Calculations on Fe1 La2 Li1 O6 [R-3] ((0001) in-plane biaxial strain of +2.4%) with WC+U yield a largest spin moment on one atom of 2.727 μB. Experimentally, Ni1 O1 (R-3m) has an ordered moment of 2 μB (rhombohedral, for Ni, neutron diffraction). Calculations on Ni1 O1 [R-3m] with revPBE yield a largest spin moment on one atom of 1.328 μB. Calculations on an atomically thin sheet of Br1 I1 O1 V1 with DFT-PBEsol yield a largest spin moment on one atom of 0.726 μB. With PBE+U, we obtain for Fe4 O9 W2 [P-3c1] a largest spin moment on one atom of 4.230 μB.